Calculated properties

Within r2SCAN, ReSiB [I4mm] is found to have a formation energy of -0.1 eV per atom.

Within BEEF-vdW, MnScO2F [Cc] is found to have a formation energy of -2.9 eV per atom.

MgIr3B2 [P6/mmm] was studied in r2SCAN, where its formation energy equals -0.4 eV per atom.

Li2BaGeS4 [I-42m] was studied in PBEsol, where its formation energy equals -1.3 eV per atom.

CrMoF6 [Fm-3m] was studied in PBE, where its formation energy equals -2.4 eV per atom.

Within r²SCAN+U, BaFeBO4 [P31c] is found to have a formation energy of -2.5 eV per atom.

Mg2Pt2Pb [P4/mbm] was studied in r2SCAN, where its formation energy equals -0.6 eV per atom.

Within r²SCAN+U, Al3Cr2V3O12 [R3] is found to have a formation energy of -2.8 eV per atom.

Within r2SCAN, CdSnBi [R-3m] is found to have a formation energy of 0.1 eV per atom.

Sm2Mg3Tl [R-3m] was studied in r2SCAN, where its formation energy equals -0.2 eV per atom.

Li6SiS4I2 [Cc] was studied in r2SCAN, where its formation energy equals -1.3 eV per atom.

LiZnSb [F-43m] was studied in PBE, where its formation energy equals -0.4 eV per atom.

Mn7O8 [Fm-3m] was studied in r²SCAN+U, where its formation energy equals -2.0 eV per atom.

Within r2SCAN, AgTe3 [P21212] is found to have a formation energy of 0.0 eV per atom.

CdS2O7 [P-1] was studied in r2SCAN, where its formation energy equals -1.4 eV per atom.

Cs2YCuSb2 [P-4m2] was studied in r2SCAN, where its formation energy equals -0.7 eV per atom.